Computed values

r2SCAN predicts that Zn₄MgS₂Se₃ [R3m] has a wavenumber of the lowest-lying optical phonon at the Brillouin zone centre (negative if imaginary) of 37.38 cm⁻¹. HSE06 predicts that Co2TaSi2 [I4/mmm] (remark: without LO-TO splitting) has a highest Γ-point phonon frequency of 578 cm⁻¹. LDA predicts that SnGeSeTe [Pmn2₁] (remark: without LO-TO splitting) has a highest Γ-point phonon frequency of 175 cm⁻¹. r2SCAN gives TiPd3Au2 [Cmmm] a wavenumber of the lowest-lying optical phonon at the Brillouin zone centre (negative if imaginary) of 82.99 cm⁻¹. PET-OMAD-S (machine-learned potential) predicts that Hg2AgAlTe4 [I-42m] has a wavenumber of the lowest-lying optical phonon at the Brillouin zone centre (negative if imaginary) of 22.46 cm⁻¹. r2SCAN gives AlYN₂ [C2/m] an average distance from the Y site to its 5 nearest neighbors of 2.343 angstrom. LDA predicts that Ru₂CrV [P4/mmm] has an electronic DOS in a window of about ±0.4 eV centered on the Fermi energy of 1.257 states/eV per atom, a spin polarisation near the Fermi level of 38.88 % and a highest spin magnetic moment among all atomic sites of 1.971 Bohr magnetons. PBEsol predicts that Hf5NbAu2 [P-4m2] has an electronic DOS in a window of about ±0.4 eV centered on the Fermi energy of 0.809 states/eV per atom, a VRH shear modulus G of 76.67 GPa, a VRH Young's modulus of 196.6 GPa, a highest Gamma-point phonon wavenumber of the calculated cell of 246.6 cm⁻¹, a Nb₃Au–Hf₃Au mixing energy (Pm3̄n endmembers as reference) of -19.27 meV atom⁻¹ and a Poisson's ratio (Voigt–Reuss–Hill average) of 0.282. PBEsol gives VWRhAg [Pmmm] a B_0 of 244 GPa. LDA gives Ti2V [P-3m1] an atomic volume of 14.7 Å³ per atom. r2SCAN predicts that TiIn₂ZnO₆ [R3] (-3% strain applied along the [0001] axis) has an average Poisson strain of 0.571 %. r2SCAN predicts that SnHfPb₂O₆ [R3] has a total (electronic + ionic) dielectric constant of 11.4. LDA gives AlFe₄VSi₂ [R3̄m] (remark: doubtful: the gap is so narrow that the bands may be inverted) a reciprocal of the direction-averaged inverse hole effective mass of 0.330 m₀. r2SCAN predicts that BaZrTe3 [Cmmm] has a wavenumber of the lowest-lying optical phonon at the Brillouin zone centre (negative if imaginary) of -35.81 cm⁻¹. CHGNet 0.3.0 (machine-learned potential) gives delafossite CoPtO₂ an atomic volume of 10.7 Å³ per atom. HSE06 predicts that Mg2LiAg [Fm-3m] (on the lattice of Mg2PtAg) has an electronic DOS in a window of about ±0.2 eV centered on the Fermi energy of 0.278 states/eV per atom and an average Fermi velocity of 12.10 10⁵ m/s. HSE06 gives CsZnInCl6 [P312] an atomic volume of 32.4 Å³ per atom. DD-RSH-CAM+SOC predicts that ZnCdTl₂F₆ [P4/mmm] has a calculated band-gap energy of 6.43 eV. r2SCAN gives Zn₄SeSPo₂ [I4̄] (+3% strain applied along the [110] axis) an atomic volume of 26.2 Å³ per atom. HSE06 gives ZnBaO₂ [P3₁21] (-3% strain applied along the [11̄00] axis) a wavenumber of the lowest-lying optical phonon at the Brillouin zone centre (negative if imaginary) of 69.76 cm⁻¹. WC predicts that In₃Ni₂Sr [P6/mmm] has an atomic volume of 20.6 Å³ per atom. r2SCAN+rVV10 predicts that Ga2O [P63mc] has an atomic volume of 15.8 Å³ per atom. LDA gives In₂AgS₃I [Cm] an atomic volume of 26.3 Å³ per atom. r2SCAN-L predicts that SrCaPb2TeSe3 [Pm] has a formation energy from the elements of -1.35 eV atom⁻¹. r2SCAN predicts that Hf₂NaN₃ [P3̄m1] (biaxial ε_∥ = +1%, (0001) plane) has a wavenumber of the lowest-lying optical phonon at the Brillouin zone centre (negative if imaginary) of 66.75 cm⁻¹. PBEsol+DMFT gives PtRh [Pm3̄m] a highest long-lived on-site d-electron moment in the paramagnetic (PM) phase of 0.204 Bohr magnetons, a largest instantaneous d-electron local moment of 1.286 Bohr magnetons and an effective mass enhancement of 1.200. r2SCAN+SOC gives VTiGe [P4/nmm] (+2.4% shear deformation between [001] and [110]) an electronic DOS in a window of about ±0.2 eV centered on the Fermi energy of 0.530 states/eV per atom, a strain energy per atom of 2.511 meV atom⁻¹ and a shear stress σ_s of 2.242 GPa. PBEsol+SOC gives OsYNaH₆ [F4̄3m] (P = 8 GPa) a calculated band-gap energy of 2.68 eV. r2SCAN gives B1 CaO a highest Gamma-point phonon wavenumber of the calculated cell of 397.9 cm⁻¹. vdW-DF3-opt2 predicts that ZnMg₄O₅ [I4/m] (remark: doubtful) has a reciprocal of the direction-averaged inverse hole effective mass of 2.390 m₀. PBEsol gives WHfNa₂O₆ [R3̄] an average high-frequency dielectric constant of 5.261, a n_∞ (orientational average) of 2.294 and a signed birefringence (n_ε − n_ω) of 0.024. r2SCAN+rVV10 gives AlSc₄N₅ [I4/m] a formation energy from the elements of -2.04 eV atom⁻¹.